Computed values

Within Boltzmann equation in r²SCAN+U, Ac$_{2}$CoAlO$_{6}$ (Fm$\bar{3}$m, no. 225) (temperature: 300) is found to have a mean lattice thermal conductivity in r2SCAN+U at 300 K of 10.45 W/(m K).

ScAlMoO$_{6}$ (P321, no. 150) (temperature: 300) was studied in Boltzmann equation in r²SCAN+U, where its mean lattice thermal conductivity in r2SCAN+U at 300 K equals 4.16 W/(m K), its lattice thermal conductivity in its worst direction at 300 K by the Boltzmann equation in r2SCAN+U equals 3.97 W/(m K), its ratio of the best direction's lattice thermal conductivity to the worst's at 300 K by the Boltzmann equation in r2SCAN+U equals 1.14, its mean width of the phonons, as a share of their frequency, in r2SCAN+U at 300 K equals 3.0 % and its share of the lattice thermal conductivity that is tunnelling between modes at 300 K by the Boltzmann equation in r2SCAN+U equals 19 %.

Ba2MgMoO6 (Fm-3m) (temperature: 300) was studied in Boltzmann equation in r²SCAN+U, where its mean lattice thermal conductivity in r2SCAN+U at 300 K equals 7.10 W/(m K), its lattice thermal conductivity in its worst direction at 300 K by the Boltzmann equation in r2SCAN+U equals 7.10 W/(m K), its ratio of the best direction's lattice thermal conductivity to the worst's at 300 K by the Boltzmann equation in r2SCAN+U equals 1.00, its mean width of the phonons, as a share of their frequency, in r2SCAN+U at 300 K equals 1.8 % and its share of the lattice thermal conductivity that is tunnelling between modes at 300 K by the Boltzmann equation in r2SCAN+U equals 4 %.